First-principles data

When a surface Rh atom (bonded to 9 Rh, and to C of the adsorbate; 0.1 Å above the adsorbate-free surface's top heavy atom; one of 3 alike) beside intact adsorbed CO on bare Rh(111) surface (adsorption density 1.01 nm⁻²) is calculated with r2SCAN on r2SCAN+rVV10 geometries, the ground-state QTAIM charge of Rh is 0.04 e and the final-state partial charge on Rh from Bader analysis, including the charge of the core hole is -0.08 e.